Calculated properties

At the DFT-PBE level, KPt2S3 [R-3m] shows a calculated smallest direct band-gap energy E_g,dir of 1.23 eV.

At the HSEsol level, Cs2SnI2Cl2 [Fmm2] shows a calculated band gap of 2.07 eV. As measured, Cs2SnI2Cl2 (I4/mmm) has an optical gap of 2.62 eV (powder, diffuse reflectance).

At the DFT-r2SCAN level, LuCuBeP2 [P-3m1] (spin polarisation off) shows a shear modulus G of 63 GPa and a Young's modulus of 158 GPa.

According to r²SCAN+rVV10, Tl2Sr2SnS4 [P-3m1] has a formation enthalpy of -1.32 eV atom⁻¹.